Computed values

At the rev-vdW-DF2 level, InS [P-6m2] (remark: doubtful: it includes the strain energy of another functional's geometry) shows an energy relative to the P63/mmc phase of -0.81 meV/atom. According to PET-MAD-S 1.6 (machine-learned potential), Ta2TiCN2 [Amm2] has an arithmetic mean of the Voigt and Reuss shear moduli of 156.6 GPa and a VRH-averaged elastic modulus E of 394.1 GPa. According to r²SCAN, MnFe3Pd2Ni2 [P4mm] has a net spin moment of 1.9 μ_B/atom. At the PW91 level, YFe2Si2 [I4/mmm] (+2% biaxial strain in the (001) plane) shows a N(E) within ~0.2 eV of E_F of 0.790 states/eV per atom. According to PET-OMat-S (machine-learned potential), GeSi2N4 [Pm] ((100) in-plane biaxial strain of -1%) has a volume of 11 Å3/atom. At the GFN1-xTB (tight binding) level, ordered W0.5Mo0.5S2 [P-6m2] ((0001) in-plane biaxial strain of +1.5%) (remark: doubtful: it relaxed to a cell whose proportions differ from the given one's by over 8%) shows a hole eff. mass (directional harmonic avg.) of 0.675 m0, a ΔE vs. the undeformed cell of 5.033 meV/atom and an average in-plane stress (tensile positive) of 3.036 GPa. At the GGA-PBEsol level, AlTaO4 [P-6m2] (remark: doubtful) shows a N(E) within ~0.4 eV of E_F of 0.674 states/eV per atom. According to GGA-PBEsol, CuMnSb [I-4m2] (uniaxial strain ∥ [100]: -4.5%) has a volume of 18 Å3/atom. According to GGA-PBE, Ge2Si [I4/mmm] has a volume of 19 Å3/atom. At the WC level, NiAuCu2In2 [P3m1] shows a N(E) within ~0.2 eV of E_F of 0.299 states/eV per atom. According to r²SCAN, Pb2SnTiO6 [Fm-3m] (under 3 GPa) has a hole eff. mass (directional harmonic avg.) of 0.559 m0. At the r²SCANh level, Ca3AsBi [Pm-3m] shows a calculated electronic band gap of 0.8 eV. At the LAK level, LaYSc2O6 [P-3m1] (remark: doubtful: it includes the strain energy of another functional's geometry) shows an enthalpy of formation of -3.8 eV/atom. At the GW (G0W0 from PBE) level, wurtzite SiC shows a calculated electronic band gap of 3.1 eV. As measured, it has a band gap of 3.2 eV (2H). At the GGA-PBEsol level, zinc-blende ZnSe [F-43m] (-2% uniaxial strain along [111]) (remark: doubtful) shows an ε_s of 10. Experimentally, unstrained ZnSe (F-43m) has a static permittivity of 8.8. At the PET-OMAD-S (machine-learned potential) level, KNbH3 [Pm-3m] (+2% equibiaxial strain in (111), other strain components zero) shows a ΔE vs. the undeformed cell of 3.876 meV/atom and an average in-plane stress (tensile positive) of 2.470 GPa. At the GGA-PBEsol level, WCrSb2 [P-6m2] (remark: not the ground state) shows a net spin moment of 0.7 μ_B/atom. At the r²SCAN+D3(BJ) level, ZrSeTe [P6_3mc] (same cell size and shape as MoSeTe) shows a nearest-neighbor distance averaged over all atoms of 2.700 Å and a Zr-site bond length averaged over the 6 nearest neighbours of 2.750 Å. According to PBE+D3(BJ), ScNbP2Cl2 [Pm] has an enthalpy of formation of -1.1 eV/atom. At the GGA-PBEsol level, SrSc2PbO6 [P4/mmm] (under 3 GPa) shows a volume of 13 Å3/atom. According to PET-OMat-S (machine-learned potential), KHfAsCl2 [P-6m2] has an arithmetic mean of the Voigt and Reuss shear moduli of 8.11 GPa, a VRH-averaged elastic modulus E of 22.69 GPa, a stiffness matrix element C11 of 57.39 GPa, a stiffness matrix element C12 of 53.50 GPa, a stiffness matrix element C13 of 15.58 GPa and a stiffness matrix element C33 of 58.94 GPa. According to GGA-PBE, Mo2Rh3 [P-3m1] (under 15 GPa) has a N(E) within ~0.2 eV of E_F of 1.202 states/eV per atom. At the HSE level, ZrCl4 [P2/c] shows a calculated E_g^dir of 4.827 eV. At the GGA-PBEsol level, ordered LiTa0.5Nb0.5O3 [R-3] shows a lowest zone-center optical phonon frequency (negative if imaginary) of -93.04 1/cm.